Simulation summary

Task: estimate the r²SCAN+rVV10 shifted to the HSE06 gap result for AgZnInTe₃ in Cm.
Answer: computed absorption threshold measured from the band-gap energy 0.29 eV, photon energy at which the direct absorption coefficient reaches 10 μm⁻¹ 2.32 eV, direct absorption coefficient at 589 nm 7.1 per μm and ideal solar conversion efficiency of a 0.5 micron thick PV cell without phonon-assisted absorption 26.5 %

Task: estimate the r²SCAN+rVV10 shifted to the HSE06 gap result for AgCd₂InSe₄ in I-42m.
Answer: computed absorption threshold measured from the band-gap energy 0.09 eV, photon energy at which the direct absorption coefficient reaches 10 μm⁻¹ 2.59 eV, direct absorption coefficient at 589 nm 6.9 per μm and ideal solar conversion efficiency of a 0.5 micron thick PV cell without phonon-assisted absorption 30.6 %

Task: estimate the r²SCAN+rVV10 shifted to the HSE06 gap result for BaAgSb in R3m.
Answer: computed absorption threshold measured from the band-gap energy 0.61 eV, photon energy at which the direct absorption coefficient reaches 10 μm⁻¹ 1.75 eV, direct absorption coefficient at 589 nm 37 per μm and ideal solar conversion efficiency of a 0.5 micron thick PV cell without phonon-assisted absorption 6.8 %

Q: What does r²SCAN shifted to the HSE06 gap give for CuZnO(AsO4) in Pnnm?
A: The computed absorption threshold measured from the band-gap energy is 0.05 eV, the photon energy at which the direct absorption coefficient reaches 10 μm⁻¹ is 2.43 eV, the direct absorption coefficient at 589 nm is 0.00 per μm and the ideal solar conversion efficiency of a 0.5 micron thick PV cell without phonon-assisted absorption is 18.6 %.

Q: What does r²SCAN+rVV10 shifted to the HSE06 gap give for RbCrP₂Se₇ in C2?
A: The computed absorption threshold measured from the band-gap energy is 0.12 eV, the photon energy at which the direct absorption coefficient reaches 10 μm⁻¹ is 2.71 eV, the direct absorption coefficient at 589 nm is 0.00 per μm and the ideal solar conversion efficiency of a 0.5 micron thick PV cell without phonon-assisted absorption is 12.8 %.

Task: estimate the r²SCAN shifted to the HSE06 gap result for K₄RhO₄ in C2/m.
Answer: computed absorption threshold measured from the band-gap energy 0.30 eV, photon energy at which the direct absorption coefficient reaches 10 μm⁻¹ 3.35 eV, direct absorption coefficient at 589 nm 0.00 per μm and ideal solar conversion efficiency of a 0.5 micron thick PV cell without phonon-assisted absorption 7.3 %

Task: estimate the r²SCAN shifted to the HSE06 gap result for CdZn₄Se₅ in I-4m2.
Answer: computed absorption threshold measured from the band-gap energy 0.05 eV, photon energy at which the direct absorption coefficient reaches 10 μm⁻¹ 3.46 eV, direct absorption coefficient at 589 nm 0.00 per μm and ideal solar conversion efficiency of a 0.5 micron thick PV cell without phonon-assisted absorption 18.7 %

Q: What does r²SCAN+U+rVV10 shifted to the HSE06 gap give for Rb₄FeSbCl₁₂ in P4/mmm?
A: The computed absorption threshold measured from the band-gap energy is 0.33 eV, the photon energy at which the direct absorption coefficient reaches 10 μm⁻¹ is 3.96 eV, the direct absorption coefficient at 589 nm is 0.70 per μm and the ideal solar conversion efficiency of a 0.5 micron thick PV cell without phonon-assisted absorption is 15.7 %.

Q: What does r²SCAN+rVV10 shifted to the HSE06 gap give for CsTl₂U₃S₈ in Cm?
A: The computed absorption threshold measured from the band-gap energy is 0.06 eV, the photon energy at which the direct absorption coefficient reaches 10 μm⁻¹ is 1.56 eV, the direct absorption coefficient at 589 nm is 7.5 per μm and the ideal solar conversion efficiency of a 0.5 micron thick PV cell without phonon-assisted absorption is 29.7 %.

Task: estimate the r²SCAN+rVV10 shifted to the HSE06 gap result for HgCdS₂ in R-3m.
Answer: computed absorption threshold measured from the band-gap energy 0.81 eV, photon energy at which the direct absorption coefficient reaches 10 μm⁻¹ 3.49 eV, direct absorption coefficient at 589 nm 0.39 per μm and ideal solar conversion efficiency of a 0.5 micron thick PV cell without phonon-assisted absorption 11.6 %

Task: estimate the r²SCAN shifted to the HSE06 gap result for CuMg30NbO32 in P4/mmm.
Answer: computed absorption threshold measured from the band-gap energy 2.13 eV, photon energy at which the direct absorption coefficient reaches 10 μm⁻¹ 3.96 eV, direct absorption coefficient at 589 nm 0.00 per μm and ideal solar conversion efficiency of a 0.5 micron thick PV cell without phonon-assisted absorption 0.7 %

Q: What does r²SCAN+rVV10 shifted to the HSE06 gap give for CsK₂Au₃As₂ in R-3m?
A: The computed absorption threshold measured from the band-gap energy is 0.04 eV, the photon energy at which the direct absorption coefficient reaches 10 μm⁻¹ is 2.12 eV, the direct absorption coefficient at 589 nm is 9.6 per μm and the ideal solar conversion efficiency of a 0.5 micron thick PV cell without phonon-assisted absorption is 30.6 %.